First-principles data

| Formula | System | Method | Remark | Result |
|---|---|---|---|---|
| amorphous mixed oxide of indium, gallium and zinc in the atomic proportions 1:4:1 | 12 In atoms, no defects, quench #8 | r²SCAN | not checked against measurements; a learned potential made the glass | initial-state In 1s core-electron binding energy (CEBE) relative to the mean of all In atoms, averaged across the 3 with bonds to 5 O -0.12 eV; initial-state In 1s core-electron binding energy (CEBE) relative to the mean of all In atoms, averaged across the 7 with bonds to 6 O -0.07 eV |
| amorphous oxide of In and Ga in the atomic ratio 3:1 | 54 In atoms, no defects, quench #6 | r²SCAN | not checked against measurements; a learned potential made the glass | initial-state In 1s core-electron binding energy (CEBE) relative to the mean of all In atoms, averaged across the 25 with bonds to 5 O 0.08 eV; initial-state In 1s core-electron binding energy (CEBE) relative to the mean of all In atoms, averaged across the 27 with bonds to 6 O -0.09 eV |
| amorphous mixed oxide of indium, gallium and zinc in the atomic proportions 1:3:2 | 12 In atoms, no defects, quench #8 | r²SCAN | not checked against measurements; a learned potential made the glass | initial-state In 1s core-electron binding energy (CEBE) relative to the mean of all In atoms, averaged across the 4 with bonds to 5 O -0.10 eV; initial-state In 1s core-electron binding energy (CEBE) relative to the mean of all In atoms, averaged across the 8 with bonds to 6 O 0.05 eV |